DFT results

## perovskite VGdO3(001) surface, film thickness 5.3 Å
HSE results
remark: not the ground state; doubtful
theoretical band-gap energy: 2.06 eV

## HfIn2Cl2Br4(001) surface (space group C2/m), film thickness 11.9 Å
GGA-PBEsol results
theoretical band-gap energy: 2.51 eV

## Pt2Rh2Ti3(001) surface (space group C2/m), film thickness 18.8 Å
HSE results
theoretical band-gap energy: 0.00 eV

## CuMoTi2(110) surface (space group Fm-3m), film thickness 4.3 Å
GGA-PBEsol results
theoretical band-gap energy: 0.00 eV